First-principles data

Crystal; Symmetry; Method; Result
C13H16N4O4S; P-1, No. 2; r2SCAN+rVV10; electron mass 4° off the a-axis 10 mₑ
Rb3TlO3; C2/m; r²SCAN; "conduction-band effective mass at 16° from [101] 0.43 mₑ; electron m* (∥ b) 0.46 mₑ; conduction-band effective mass at 10° from [10−1] 0.62 mₑ"
Mg2K2Si2O7; P-31m, No. 162; r²SCAN; "electron effective mass in the ab plane 0.42 mₑ; effective mass of electrons along the crystallographic c axis 0.44 mₑ"
rhombohedral FeBiO3; R3c, No. 161; r2SCAN+U; "electron effective mass in the ab plane 5.3 mₑ; effective mass of electrons along the crystallographic c axis 4.4 mₑ"
Mo2ScO6; P2_1, No. 4; r2SCAN+U; "electron m* (∥ b) 1.5 mₑ; electron mass 5° off the a-axis 1.9 mₑ; conduction-band effective mass at 5° from the normal to the (001) plane 13 mₑ"
Fr3NpF6; C2/m; r²SCAN; "conduction-band effective mass 9° off the bc-plane normal 0.39 mₑ; electron m* (∥ b) 0.42 mₑ; electron mass 9° off the c-axis 0.47 mₑ"
UBi3Rb3Te8; R-3m, No. 166; r2SCAN+rVV10; "electron effective mass in the ab plane 5.7 mₑ; effective mass of electrons along the crystallographic c axis 3.7 mₑ"
Rb3Np2O5F2; I4/mmm; r²SCAN; electron effective mass in the ab plane 3.5 mₑ
PbLiKF4; P2_1/m, No. 11; r²SCAN; "electron m* (∥ b) 0.66 mₑ; electron mass parallel to the a-axis 0.82 mₑ; out-of-plane (⊥ ab) electron effective mass m* 36 mₑ"
Ba2SiSe4; P2_1/m, No. 11; r2SCAN+rVV10; "electron m* (∥ b) 0.51 mₑ; electron mass 25° off the c-axis 0.52 mₑ; conduction-band effective mass 25° off the bc-plane normal 2.5 mₑ"
Rb3CeB2O6; P-3m1, No. 164; r2SCAN+U; "electron effective mass in the ab plane 0.67 mₑ; effective mass of electrons along the crystallographic c axis 0.44 mₑ"
GaAgO2; Pna2_1, No. 33; r²SCAN; "electron m* (∥ b) 0.21 mₑ; effective mass of electrons along the crystallographic c axis 0.27 mₑ; electron mass parallel to the a-axis 0.30 mₑ"
NbNaRb2OF5; I4mm, No. 107; r²SCAN; "electron effective mass in the ab plane 28 mₑ; effective mass of electrons along the crystallographic c axis 13 mₑ"
MnPbK2Cl6; C2/m, No. 12; r2SCAN+U+rVV10; "electron mass 7° off the c-axis 0.85 mₑ; electron m* (∥ b) 0.93 mₑ; conduction-band effective mass 7° off the bc-plane normal 3.9 mₑ"
K3La(BO3)2; Pnnm; r²SCAN; "electron mass parallel to the a-axis 0.44 mₑ; electron m* (∥ b) 0.67 mₑ; effective mass of electrons along the crystallographic c axis 0.67 mₑ"
BaCu2P2O8; P-1, No. 2; r²SCAN; "conduction-band effective mass at 10° from [110] 8.3 mₑ; conduction-band effective mass at 11° from [1−10] 39 mₑ"
PuCaO2Br; P2_1/m, No. 11; r²SCAN; electron m* (∥ b) 1.9 mₑ
Ag2Co3(P2O7)2; P-1; r2SCAN+U; "conduction-band effective mass at 8° from [110] 0.57 mₑ; conduction-band effective mass at 20° from [1−10] 0.62 mₑ; out-of-plane (⊥ ab) electron effective mass m* 7.1 mₑ"
BaCs2P2O7; P2_1/c, No. 14; r²SCAN; "conduction-band effective mass at 4° from the normal to the (001) plane 0.43 mₑ; electron m* (∥ b) 0.53 mₑ; electron mass 4° off the a-axis 0.55 mₑ"
CoLaBaO4; P2_12_12_1, No. 19; r2SCAN+U; "electron mass parallel to the a-axis 10 mₑ; electron m* (∥ b) 30 mₑ; effective mass of electrons along the crystallographic c axis 35 mₑ"
Mg2RhO5B; Pbam, No. 55; r²SCAN; "electron m* (∥ b) 0.47 mₑ; electron mass parallel to the a-axis 3.4 mₑ; effective mass of electrons along the crystallographic c axis 10 mₑ"
Se2S; C2; r2SCAN+rVV10; "electron mass 4° off the c-axis 0.22 mₑ; conduction-band effective mass 4° off the bc-plane normal 0.53 mₑ; electron m* (∥ b) 0.70 mₑ"
C30H38O6; P-1; r2SCAN+rVV10; electron m* (∥ b) 0.67 mₑ
MnSb2O4; P4_2/mbc, No. 135; r2SCAN+U; "electron effective mass in the ab plane 1.1 mₑ; effective mass of electrons along the crystallographic c axis 1.3 mₑ"
RhCu2RbCl8; P-3, No. 147; r2SCAN+rVV10; "electron effective mass in the ab plane 5.7 mₑ; effective mass of electrons along the crystallographic c axis 4.5 mₑ"
TlMnScS3; Cmcm; r²SCAN; "effective mass of electrons along the crystallographic c axis 1.5 mₑ; electron mass parallel to the a-axis 1.9 mₑ; electron m* (∥ b) 9.4 mₑ"
CrNaF4; P2_1/c, No. 14; r2SCAN+U; "effective mass of electrons along the crystallographic c axis 0.86 mₑ; electron m* (∥ b) 21 mₑ"
In2PdNa3O6; C2/m, No. 12; r²SCAN; "electron mass 3° off the a-axis 3.1 mₑ; conduction-band effective mass at 3° from the normal to the (001) plane 5.6 mₑ; electron m* (∥ b) 6.7 mₑ"
CaGeO2(OH)2; Cc; r²SCAN; "conduction-band effective mass at 10° from [101] 0.45 mₑ; effective mass of electrons in the plane perpendicular to that direction 0.46 mₑ"
TbN3O9; P2_1/c, No. 14; r2SCAN+rVV10; "electron m* (∥ b) 2.5 mₑ; electron mass 3° off the c-axis 3.3 mₑ; conduction-band effective mass 3° off the bc-plane normal 12 mₑ"
C28H24N6NiO4S4; P-1, No. 2; r2SCAN+rVV10; "electron mass 20° off the c-axis 3.9 mₑ; effective mass of electrons (20° from the normal to the a–c plane) 6.8 mₑ"
IrAg2Sr2O6; C2/m, No. 12; r²SCAN; "electron mass 20° off the c-axis 6.9 mₑ; electron m* (∥ b) 8.2 mₑ; conduction-band effective mass 20° off the bc-plane normal 8.4 mₑ"